Calculated properties

Formula  Symmetry  Case  Theory  Remark  Result
iridium monosilicide  Pnma  free-standing (101) slab, 1.66 nm thick,, 24-atomic-layer slab, Ir-terminated on both sides, unrelaxed spacing of 0.21 Å to the subsurface Si layer  PBEsol + non-self-consistent spin-orbit coupling on rescaled r²SCAN geometries  functionals differ widely on its moments  g(EF), electronic density of states per atom at the Fermi level 0.492 states/(eV atom)
bare GaN(10-10)  -  ordered monolayer of the phosphonic acid C6H2F5O3P (R-PO(OH)2 → RPO3H* + H*, R = pentafluorophenyl, H* on a surface anion), 2.43 molecules per nm², 2 per cell  r²SCAN+rVV10 on rev-vdW-DF2 geometries  this kind of calculation missed its lab check; such changes were mostly too negative; protons moved, so the layer isn't quite the equation's product  work function shift relative to the uncoated surface, from the vacuum potential step in the absence of band bending 1.86 eV
MoCl5 adsorbed on hydroxylated monoclinic HfO2(001), with 7.6 bridging OH per nm²  -  coverage 0.95 per nm², intact  r²SCAN+rVV10  at best metastable, as a reacted form is lower in r2SCAN+rVV10  shortest bond length between an Cl atom of the adsorbate and an Hf atom of the surface 2.66 Å; shortest bond length between an Mo atom of the adsorbate and an O atom of the surface 1.93 Å; O-H(surf)···Cl hydrogen bond length (shortest, H···Cl) 2.08 Å; largest-magnitude change in Mo-Cl bond length on adsorption (signed) 0.375 Å
low quartz (silicon dioxide)  -  S atom occupying an O lattice site neighboring Na at an interstitial site (S_O–Na_i), charge 0, spin 1/2, about C1 symmetry, nucleus: S with 2 Si at 2.06 to 2.24 Å and 1 Na at 2.69 Å, part of the defect, 2.24 Å from the atom with the most spin  HSE06  -  e²Qq/h of ³³S -19.4 MHz; quadrupolar asymmetry parameter ηQ 0.69; N↑ − N↓ in the atom's Voronoi cell 0.027 electrons; local s-channel spin population (PAW-sphere projection) 0.003 electrons; atomic p spin population ρp (PAW sphere) 0.016 electrons; d-orbital spin population in the atom's PAW sphere 0.001 electrons
hydroxylated monoclinic ZrO2(-111), with 4.5 bridging OH per nm²  -  reaction O-H* + Ti(OiPr)4 → O-Ti(OiPr)3* + iPrOH (first ligand exchange), 1.33 nm² cell  r²SCAN+rVV10  -  calculated thin-slab band gap with surface states for the starting surface 4.43 eV; calculated thin-slab Eg at the TS including surface states 3.37 eV; calculated thin-slab Eg including surface states after reaction and desorption of any gaseous byproduct 4.13 eV
Ru(0001), with a quarter layer of O in hcp hollows (2×2)  -  gain peak (mostly the antisymmetric C-H stretch of CH3 bonded to Si) in the infrared difference spectrum (after less before, reacting groups only, field normal to the surface, 20 cm-1 line width) of the step SiMe3(NMe2) → SiMe3* + NMe2*, 1.0 nm² cell  r²SCAN+rVV10  not checked against measurements; the product may have lower forms  increase in infrared intensity per cell (equivalent single line of the same height) 15 km/mol
unsupported 6-cation-layer (001) slab cleaved from ferroelectric o-ZrO2 (Pca21)  -  polarization along c, 1×2 surface cell, positive and negative polar surfaces bearing 2 OH⁻ and 2 H⁺ respectively, Sc-doped (2 on Zr sites, with 1 O vacancy, per 53 Å² cell), dopants in the surface cation layer on the negative side  LDA on r²SCAN+rVV10 geometries  not checked against measurements  scandium dissolution energy (bixbyite Sc2O3 in, monoclinic ZrO2 out) -0.256 eV per Sc
added chlorine atom in amorphous Ta75Si25  -  in one cell, at the highest saddle of the easiest endless path, with nearby atoms Si 2.34, Ta 2.37, Ta 2.38, Ta 2.40, Ta 2.80 Å away, without zero-point energy  r²SCAN  not checked against measurements; for H in metallic glasses such barriers are mostly above the measured ones; a learned potential made the glass  activation energy of permeability (per atom, from Cl2 gas) 3.28 eV
reduced-density amorphous InGaZnO4 (ρ = 5.24 g cm⁻³)  -  metal atom (of those within 4 Å) whose 1s level changes most at an O vacancy (charge +2)  LAK on r²SCAN geometries  such values missed their lab check; a learned potential made the glass; some sites aren't minima in HSE06; most sites include a lasting rearrangement of the glass  mean absolute ⁶⁷Zn quadrupolar coupling constant C_Q over 21 sites where that atom is Zn 41.6 MHz; smallest absolute ⁶⁷Zn quadrupole coupling constant C_Q among 21 sites occupied by Zn 13.6 MHz; largest absolute ⁶⁷Zn quadrupole coupling constant C_Q among 21 sites occupied by Zn 58.5 MHz; 1σ spread in the magnitude of C_Q(⁶⁷Zn) across 21 Zn sites 14.4 MHz; ⁶⁷Zn NQCC magnitude abs(C_Q), averaged over the 12 sites where it is bonded to 3 O 51.9 MHz
sapphire (aluminum oxide)  -  C atom occupying an Al lattice site neighboring a Ge atom occupying an Al lattice site (CAl–GeAl), charge -1, spin 1/2, about C3 symmetry, nucleus: Ge with 3 O at 1.89 Å and 1 C at 1.91 Å, part of the defect and with the most spin  HSE06  this charge is never the stable one; the isotropic part lacks core polarization  smallest-magnitude principal value of the ⁷³Ge hyperfine tensor -856 MHz; ⁷³Ge principal hyperfine coupling constant of intermediate magnitude -856 MHz; ⁷³Ge principal hyperfine coupling constant (largest in magnitude) -918 MHz
Si(110), with one H on each top Si atom  -  ordered monolayer of the alkyne C20H38 (Si-H* + R-C≡CH → Si-CH=CHR*, R = octadecyl), 3.19 molecules per nm², 2 per cell  r²SCAN+rVV10 on rev-vdW-DF2 geometries  not checked against measurements  SAM formation energy per molecule vs the unfunctionalized surface and gas-phase precursor (negative if exothermic) -3.59 eV
amorphous mixed oxide of indium, gallium and zinc in the atomic proportions 10:1:1  -  In atom (neighbours O at 2.08, 2.15, 2.22, 2.24 and 2.62 Å; nearest metal In at 3.13 Å; 3.65 Å from the defect) with the most spin in its sphere at an O vacancy (charge +1; the missing O was bonded to 3 In; nearest metals In at 2.2 Å, In at 2.3 Å, In at 2.8 Å, Zn at 3.6 Å and In at 3.7 Å)  r²SCAN  not checked against measurements; a learned potential made the glass; it may ionize in a larger cell; this method's Ga and In couplings were 30 to 70% too small in two measured radicals; the isotropic part lacks core polarization; this form is never the stable one in HSE06  isotropic ¹¹⁵In HFCC 2826 MHz; ¹¹⁵In hyperfine coupling tensor principal component (smallest in magnitude) 2769 MHz; middle eigenvalue of the In-115 hyperfine matrix (ordered by magnitude) 2773 MHz; principal ¹¹⁵In hyperfine coupling constant of greatest magnitude 2934 MHz
transition state of the gas-phase oxidative addition Mo(EtCp)2 + H2O → MoH(EtCp)2(OH)  -  on the singlet potential energy surface  ωB97X-D3(BJ)  -  length of the breaking O–H bond 1.32 Å; Mayer bond order of the breaking O–H bond 0.36; bond-forming Mo···O distance 2.22 Å; Mayer bond index for the forming Mo-O bond 0.48; bond-forming Mo···H distance 1.75 Å; Mayer bond index for the forming Mo-H bond 0.51
hexagonal lanthana  -  Co atom occupying a La lattice site (CoLa), N↑ − N↓ equivalent to 6 μB at q = +2 and 5 μB at q = +1  HSE06  the same atoms are lower as another defect; the spin is unsure; such values missed their lab check  effective vibrational energy ħΩ of the charge +2 state along the +2/+1 configuration coordinate 21 meV; relaxation energy in charge state +1, from the equilibrium geometry of charge state +2 1.16 eV; Huang–Rhys factor S for relaxation in charge state +1 from the geometry of charge state +2 40; effective vibrational energy ħΩ of the charge +1 state along the +2/+1 configuration coordinate 24 meV; PL FWHM (0 K, electron capture, initial charge +2) 0.46 eV
titanium disilicide  Fddd  free-standing (010) slab, 3.09 nm thick,, 45-atomic-layer slab, Si termination on both sides, each truncated 0.72 Å above the underlying Ti layer, current in the [10-1] direction at 300 K, axes chosen so that a < b < c  r²SCAN  not checked against measurements  ballistic electrical conductance per unit transverse length 18.7 G₀/nm; ballistic conductance normalised to cross-sectional area 0.470 ×10¹⁵ S/m²; area-normalized ballistic conductance relative to bulk 0.806; conductivity ratio σ/σ_bulk assuming equal, constant relaxation times 0.614
GeO2 (amorphous)  -  one HF molecule, at one cell's bottleneck, in a ring of 11 Ge and 11 O atoms, centred 2.02 Å from the nearest atom of the undisturbed glass, closest contact H to O 1.41 Å  r²SCAN+rVV10  a learned potential made the glass  jump distance 2.5 Å; max net atomic shift over the hop (glass atoms only) 0.9 Å; hopping barrier for that one jump from its shallower minimum, using coarser settings 0.33 eV; Em of that single hop from its lower-energy site (coarser settings) 0.43 eV
cyclo-CCCH2CH2CCH(O)CH2CH2 adsorption structure on Ir(100)  -  -  r²SCAN+rVV10//rev-vdW-DF2  the same calculation in rev-vdW-DF2 missed its lab check  formation energy relative to H2O(g), CH4(g) and H2(g) 6.64 eV
the reaction CH3C(C)C(C)CH3* → CH3C(C)C(C)CH2* + H* on Al/Ru-terminated RuAl(110)  -  -  rev-vdW-DF2  not checked against measurements  energy change of the surface reaction, each species adsorbed on its own 0.17 eV
O3 on sphalerite-type ZnS(110) with one H2S per top Zn, a third of which are split into SH and H  -  coverage 0.82 per nm², reacted: split into O2H (with H from the surface, on S) and SOH (with SH from the surface, on Zn), 1 O-O bond opened  HSE06-D3//r²SCAN+rVV10  not checked against measurements; other products may be lower  ΔE_ads, reactive, from the gas phase (exothermic < 0) -3.65 eV
amorphous mixed oxide of indium, gallium and zinc in the atomic proportions 5:1:6  -  O atom (bonded to 1 In and 2 Zn; 3.41 Å from the defect) at an O vacancy holding one H (charge +1; as H on metal; the missing O was bonded to 2 In and 2 Zn; nearest metals Zn at 2.0 Å, In at 2.1 Å, In at 2.1 Å, Ga at 3.7 Å and Ga at 3.7 Å)  r²SCAN  such values missed their lab check; a learned potential made the glass; includes a lasting rearrangement of the glass  oxygen-17 quadrupolar coupling C_Q 3.06 MHz; ηQ 0.78
molybdenum  Im-3m  ordered alloy with Nb substituting for 1 of 16 Mo atoms, neutral Mo15Nb supercell, space group Pm-3m  PBEsol  -  average lattice parameter a referred to the host unit cell 3.139 Å
cubic diamond (carbon)  -  Be at a substitutional site neighboring H at an interstitial site (Be_C–H_i), N↑ − N↓ equivalent to 1 μB at q = 0 and 0 μB at q = -1  DD-r²SCAN  such values missed their lab check  PL FWHM (0 K, electron capture, initial charge 0) 0.51 eV; 0 K emission peak width (FWHM) for capture of a VBM hole by the -1 charge state 0.38 eV
an extra Ag atom in porous organosilicate glass (SiCOH) with two methyl groups to three Si  -  charge 0, mean over cells  r²SCAN  the glass is a bond-switching model  Bader charge of Ag at the transition state of migration 0.05 e; M_tot (migration transition state) 1 Bohr magnetons; distance between Ag and the closest neighboring atom in the activated state of migration 2.74 Å; strain energy of the glass at the transition state of migration 0.01 eV
initially bare cubic TaN(100), then modified (N replaced by O: 1.3 per nm²)  -  recoil ejection of O from the surface, kick along the outward normal to the O atom, which has 1 O-Ta bond to the surface and is outermost, 0.77 nm² cell at 0 K  RPBE on r²SCAN geometries  not checked against measurements; may be of another electronic state than r2SCAN's  energy to remove a neutral O atom to infinity without relaxation 8.53 eV
O vacancy near the SiO2/Si(001) interface (model 3)  -  0.9 Å into the Si from interface 1, total charge 0, reaction: among the atoms of Si-Si + NH3, a step that breaks N-H and forms Si-H  r²SCAN+rVV10  one path at one site in one model; not checked against measurements  reaction energy (negative = exothermic) -0.36 eV
amorphous mixed oxide of indium, gallium and zinc in the atomic proportions 1:1:2  -  O atom (bonded to 1 Ga and 2 Zn; 3.16 Å from the defect) at an O vacancy holding one H (charge +1; as H on metal; the missing O was bonded to 1 Ga and 3 Zn; nearest metals Zn at 1.8 Å, Zn at 1.8 Å, Zn at 2.2 Å, Ga at 2.7 Å and Zn at 3.3 Å)  LAK on r²SCAN geometries  such values missed their lab check; a learned potential made the glass  oxygen-17 quadrupolar coupling C_Q 4.98 MHz
cubic yttria  -  Ge atom occupying an Y lattice site (GeY), yttrium site having 6 oxygen neighbours, mean distance 2.28 Å, excess of spin-up over spin-down worth 1 μB at charge 0 and 0 μB at charge -1  HISS  one charge is never the lowest (negative U)  ΔQ in the one-dimensional configuration coordinate diagram (0/-1) 5.76 amu^½ Å; largest atomic displacement between the 0 and -1 charge states 0.68 Å
amorphous mixed oxide of indium, gallium and zinc in the atomic proportions 2:1:3  -  O atom (bonded to 2 In and 2 Zn; 2.82 Å from the defect) at an O vacancy holding two H (charge +2; as one H on metal and a hydroxyl; the missing O was bonded to 4 In; nearest metals In at 2.2 Å, In at 2.2 Å, In at 2.5 Å, Zn at 3.0 Å and In at 3.1 Å)  r²SCAN  not checked against measurements; a learned potential made the glass; includes a lasting rearrangement of the glass; without the cell's charged background, about 0.2 eV higher per unit of positive charge; with the core hole its sign may differ  O 1s binding energy shift without final-state effects, relative to the O average in the defect-free film -0.06 eV; initial-state contribution to the O 1s binding energy shift, referenced to the same atom with no defect present -0.03 eV
H-covered Ge(001)-2×1  -  neutral N atom on Ge's site, 1.28 nm² cell  r²SCAN+rVV10  -  bond-averaged d(N–host) for N in the surface atomic layer 2.09 Å; mean N–host bond length in the third atomic layer (under a dimer row) 2.08 Å; average N–host bond length, fourth atomic layer, beneath a dimer row 2.10 Å; average N–host bond length for N in the sixth atomic layer 2.12 Å; mean host–N bond length for substitutional N in the ninth atomic layer 2.13 Å; mean nitrogen–host bond length in the top atomic layer without the H on that site 1.93 Å
O_i point defect near the interface of a-Al2O3 on a-InGa3Zn2O8  -  depth 4.4 Å in amorphous InGa3Zn2O8 measured from interface 1, bonds to 1 In and 2 O in the +2 charge state and to 1 Ga, 1 In and 1 Zn in the -2 state  HISS  one site in one model; its depth differs with its charge; the same calculation in HSE06 missed its lab check  disproportionation energy U_eff for 2 D^q → D^(q+1) + D^(q−1), q = +1 0.26 eV
2H-aluminum nitride  -  Na atom occupying an Al lattice site (NaAl), N↑ − N↓ equivalent to 1 μB at q = -1 and 0 μB at q = -2  HISS  this method missed its lab check  (−/2−) charge transition level above the VBM 2.32 eV; (−/2−) charge transition level below the CBM 4.30 eV
4H-silicon carbide  -  Ge atom occupying a Si lattice site neighboring an O atom occupying a C lattice site (GeSi–OC), most stable configuration of each charge state  r²SCAN  not checked against measurements  algebraically smallest eigenvalue of Pij, the elastic dipole tensor, in the +2 charge state with EF at the valence-band edge (positive if the crystal expands) -1.9 eV; middle of the three eigenvalues of the elastic dipole P, charge state q = +2, Fermi level pinned at the VBM, P > 0 for expansion 5.0 eV; maximum principal elastic dipole, charge +2, EF − E_VBM = 0 (positive for expansion) 5.0 eV